Simulation summary

Formula, Space group, Method, E_f [eV/atom]
Pt4Mg3Sb4, P-43m, r²SCAN, -0.63